Computed values

monoclinic HfO₂(1̄11) hydroxylated to 2.3 bridged and 2.3 terminal OH groups/nm², N atom (in C6H17HfN3; bonded to 2 C and Hf, and to Hf of the surface; N-C 1.38 to 1.47 Å, N-Hf 2.25 Å, N-surface Hf 2.39 Å) of the adsorbed product of the step O-Hf(NMe2)3* + O → O-Hf(NMe2)2(NMeCH2)* + OH (earlier: Hf(NMe2)4 binds at O-H and loses NMe2 as HNMe2), areal coverage of 0.76 per square nanometer / r²SCAN ΔSCF on r²SCAN+rVV10 geometries (remark: its lab check passed, but had no case like this; the product may have lower forms) / N 1s core-level binding energy (CLBE, from the surface's pre-adsorption vacuum level, aligned to one measured peak) 403.59 eV
structurally distorted (100)-oriented cubic TaN with a bare surface, surface N atom (bonded to 5 Ta, and to Co of the adsorbate; 0.5 Å below the adsorbate-free surface's top heavy atom) beside intact adsorbed CoCp2, areal coverage of 0.65 per square nanometer / PBEsol ΔSCF on r²SCAN+rVV10 geometries (remark: its lab check passed, but had no case like this; the thin slab distorts; the surface is metastable, as it has a lower form; partly dissociated, with a bond stretched by over 18%; the slab is probably too thin, so it may be 0.4 eV off) / binding energy of the N 1s photoemission line (zero at the Fermi level, calibrated using one measured line) 397.96 eV / ΔEB(N 1s) relative to the substrate line -0.68 eV
(0001) surface of β-Si₃N₄ with OH and NH coverages of 6.0 and 6.0 nm⁻², N atom (in C11H24HfN3; bonded to 2 C and Hf; N-C 1.45 Å, N-Hf 2.03 Å) of reacted HfCp(NMe2)3 (turned into C11H24HfN3 (with H from the slab, on O)), areal coverage of 0.67 per square nanometer / HSE06 ΔSCF on r²SCAN+rVV10 geometries (remark: its lab check passed, but had no case like this; the surface is metastable, as it has a lower form; other products may be lower) / N 1s core-level binding energy (CLBE, from the surface's pre-adsorption vacuum level, aligned to one measured peak) 402.93 eV / ΔEB(N 1s) relative to the substrate line 0.03 eV